Calculated properties

monoclinic Co2 Ge1 Rh1 Y2 [C2/m] | PBEsol+SOC | density of states within about 0.2 eV of the Fermi level 0.871 states/eV per atom
tetragonal Al1 Ir2 Mo1 [P4/mmm] | r²SCAN | density of states within about 0.2 eV of the Fermi level 0.271 states/eV per atom | mean Fermi velocity 7.562 10⁵ m/s | shear modulus (Hill average) 172.8 GPa | Young's modulus (Hill average) 432.7 GPa | elastic constant C11 563.6 GPa | elastic constant C12 119.8 GPa
cubic Mg1 Rh2 Si1 [Fm-3m] | r²SCAN | density of states within about 0.2 eV of the Fermi level 0.304 states/eV per atom | mean Fermi velocity 4.830 10⁵ m/s | shear modulus (Hill average) 82.70 GPa | Young's modulus (Hill average) 218.4 GPa | elastic constant C11 306.8 GPa | elastic constant C12 150.5 GPa
monoclinic Au1 In1 S4 [C2/m] | r²SCAN | density of states within about 0.2 eV of the Fermi level 0.334 states/eV per atom
rhombohedral F6 K1 Rh1 [R-3], at 5 GPa | GGA-PBEsol | density of states within about 0.2 eV of the Fermi level 0.733 states/eV per atom | spin polarisation near the Fermi level -99.86 % | largest spin moment on one atom 1.004 μB
trigonal Cu3 Hg2 Zn1 [P-3m1] | r²SCAN | density of states within about 0.2 eV of the Fermi level 0.228 states/eV per atom
monoclinic Mo1 Se2 Te2 Ti1 [P2/m] | MS0 | density of states within about 0.2 eV of the Fermi level 0.649 states/eV per atom
TaTi2W3C3 [P3m1] | AM05 | density of states within about 0.2 eV of the Fermi level 0.442 states/eV per atom
orthorhombic Pt5 V3 [Amm2] | HSE06 | density of states within about 0.2 eV of the Fermi level 0.633 states/eV per atom
tetragonal Ag1 Ir1 Ti4 [P4/mmm] | r2SCAN-L | density of states within about 0.2 eV of the Fermi level 0.536 states/eV per atom
Ti3Zn2Ga [P4/mmm] | LAK | density of states within about 0.2 eV of the Fermi level 0.933 states/eV per atom
V3S2 [I4/mmm], at 3 GPa | r2SCAN+rVV10 | density of states within about 0.2 eV of the Fermi level 0.653 states/eV per atom
cubic Ca1 Mg3 [Pm-3m], on the lattice of Mg3Y | r²SCAN | density of states within about 0.2 eV of the Fermi level 0.566 states/eV per atom
orthorhombic C1 V1 Zr1 [Cmmm], on the lattice of TiVC | r²SCAN | density of states within about 0.2 eV of the Fermi level 0.487 states/eV per atom | Drude plasma energy (mean over directions) 4.097 eV | resistivity times mean free path, ρλ (mean over directions) 12.39 10⁻¹⁶ Ω m²
cubic Rh1 Sn2 [Fm-3m], +2% biaxial strain in the (001) plane | GGA-PBEsol | density of states within about 0.2 eV of the Fermi level 0.396 states/eV per atom | mean Fermi velocity 8.068 10⁵ m/s | energy relative to the unstrained cell 7.944 meV/atom | mean in-plane stress, positive in tension 3.085 GPa
trigonal As1 Ga2 In1 Sb2 [P3m1], -1.5% biaxial strain in the (10-10) plane | rSCAN | density of states within about 0.2 eV of the Fermi level 0.045 states/eV per atom
tetragonal ordered Mo0.375W0.625 [I-4m2], on the lattice of Nb3W5 | HSE06 | density of states within about 0.2 eV of the Fermi level 0.353 states/eV per atom
rhombohedral Cu1 Pd1 Sr2 [R3m], -3% biaxial strain in the (11-20) plane | r2SCAN+SOC | density of states within about 0.2 eV of the Fermi level 0.636 states/eV per atom | mean Fermi velocity 4.798 10⁵ m/s | energy relative to the unstrained cell 8.834 meV/atom | mean in-plane stress, positive in tension -1.522 GPa
Ti2Ni2Ga [Cmmm] | r²SCAN | density of states within about 0.2 eV of the Fermi level 0.827 states/eV per atom | Drude plasma energy (mean over directions) 4.356 eV | resistivity times mean free path, ρλ (mean over directions) 9.643 10⁻¹⁶ Ω m²
Ba2Ag2AsBi [P-6m2] | GGA-PBEsol | density of states within about 0.2 eV of the Fermi level 0.078 states/eV per atom | shear modulus (Hill average) 26.68 GPa | Young's modulus (Hill average) 66.82 GPa | elastic constant C11 101.7 GPa | elastic constant C12 41.87 GPa | elastic constant C13 23.53 GPa
MgScCu4 [F-43m], +2% uniaxial strain along [111], other dimensions held | OFR2 | density of states within about 0.2 eV of the Fermi level 0.521 states/eV per atom | energy relative to the unstrained cell 2.990 meV/atom | uniaxial stress, positive in tension 4.056 GPa
monoclinic Ag4 Cd1 Cu1 [C2/m] | r2SCAN+SOC | density of states within about 0.2 eV of the Fermi level 0.262 states/eV per atom
tetragonal Al1 Fe1 Hf1 Mo1 [P4mm] | GGA-PBEsol | density of states within about 0.2 eV of the Fermi level 0.984 states/eV per atom | mean Fermi velocity 2.310 10⁵ m/s | spin polarisation near the Fermi level 34.24 % | largest spin moment on one atom 0.810 μB
L21 TiMn2Si | PBEsol+SOC | density of states within about 0.2 eV of the Fermi level 0.751 states/eV per atom | largest spin moment on one atom 1.139 μB | largest orbital moment on one atom, in size 0.023 μB